Calculated properties

We ran HSE06 on r²SCAN geometries on Be-doped Si (Fd-3m, 3.9×10²⁰ cm⁻³, 0.781 at.% substitutional Be) (neutral dopants on a regular lattice, r2SCAN cell of the dopant-free crystal, SOC off) (remark: not checked against measurements) and found that its Fermi level below the valence band edge (undoped host with as many holes in jellium) is 0.259 eV.

We ran r²SCAN on r²SCAN+rVV10 geometries on 2H-MoTe2 (P63/mmc) with As on 1.56% of the Te sites (4.1×10²⁰ cm⁻³) (bulk layered crystal, periodic array of neutral dopants, at the undoped r2SCAN+rVV10 lattice, no spin-orbit coupling) (remark: not checked against measurements) and found that its Fermi level below the valence band edge (undoped host with as many holes in rigid bands) is 0.121 eV and its density of states at the Fermi level (undoped host with as many holes in rigid bands) is 7.3e+21 per eV per cm³.

When GaAlAs2 (P-4m2) with Cd on 12.5% of the Ga sites (1.4×10²¹ cm⁻³) (ordered alloy, periodic array of neutral dopants, at the undoped r2SCAN lattice, no spin-orbit coupling) is calculated with HSE06 on r²SCAN geometries (remark: not checked against measurements), the Fermi level below the valence band edge is 0.253 eV and the Fermi level below the conduction band edge is 2.087 eV.

We ran HSE06 on r²SCAN+rVV10 geometries on γ-InSe in space group R3m with As on 3.12% of its Se sites, N(As) = 5.3×10²⁰ cm⁻³ (bulk, neutral dopants in a periodic supercell, site with 3 In neighbors below the layer midplane (along z), pristine r2SCAN+rVV10 lattice constants, 3m site symmetry, SOC neglected) (remark: not checked against measurements; another form is close in energy, and other methods may prefer it) and found that its Fermi level below the valence band edge is 0.282 eV and its Fermi level below the conduction band edge is 1.252 eV.

We ran TASK on r²SCAN geometries on ZnSe (F-43m) with P on 1.56% of the Se sites (3.4×10²⁰ cm⁻³) (periodic array of neutral dopants, at the undoped r2SCAN lattice, no spin-orbit coupling) (remark: not checked against measurements) and found that its Fermi level below the valence band edge is 0.079 eV and its Fermi level below the conduction band edge is 2.824 eV.

We ran r²SCAN on ZnTe (space group F-43m) doped with 5.6×10²⁰ cm⁻³ N occupying 3.12% of the Te sublattice (periodically arranged neutral impurities, cell dimensions from r2SCAN+rVV10 for the undoped crystal, no spin-orbit interaction) (remark: not checked against measurements) and found that its Fermi level below the valence band edge (undoped host with as many holes in rigid bands) is 0.160 eV and its density of states at the Fermi level (undoped host with as many holes in rigid bands) is 5.3e+21 per eV per cm³.

When P-4m2 GaAlAs2 with 6.8×10²⁰ Be atoms/cm³ occupying 6.25% of the Ga positions (ordered alloy, neutral dopants in a periodic supercell, undoped r2SCAN lattice parameters, without SOC) is calculated with HSE06 on r²SCAN geometries (remark: not checked against measurements), the Fermi level below the valence band edge (undoped host with as many holes in rigid bands) is 0.188 eV and the density of states at the Fermi level (undoped host with as many holes in rigid bands) is 5.7e+21 per eV per cm³.

We ran TASK on r²SCAN geometries on GaAlAs2 (P-4m2) with Mg on 6.25% of the Al sites (6.8×10²⁰ cm⁻³) (ordered alloy, periodic array of neutral dopants, at the undoped r2SCAN lattice, no spin-orbit coupling) (remark: not checked against measurements) and found that its Fermi level below the valence band edge (undoped host with as many holes in jellium) is 0.192 eV.